Sn2SiS2Se4 (P3m1), at 1 GPa | HSE06+D3 | calculated E_g^dir 1.429 eV